Crystal, Symmetry, System, Method, Theoretical VBM–CBM gap [eV]
AgGaP2S6, C2, "sheet, 2 layers", N12-SX, 2.3
Ir4Zn5 (110), No. 139, d_slab = 22.5 Å, PBEsol, 0.0
FeCo2Pt5Ni2 (110), No. 123, d_slab = 3.8 Å, HSE06, 0.0
ordered Ta0.375Nb0.625, No. 123, -, PBEsol, 0.0
CoSn8, P-62m, "(10-10) surface, 20.8 Å film", r²SCAN+rVV10, 0.0
Ba2Pt (11-20), No. 166, d_slab = 13.5 Å, r²SCAN+SOC, 0.0
HfMn2P2, -, "(100) film, about 8 Å thick (on the ordered crystal's own axes), with Re for the outermost Mn", HSE06, 0.0
Cd2ZnS3, No. 9, -, evGW0@r²SCAN, 2.6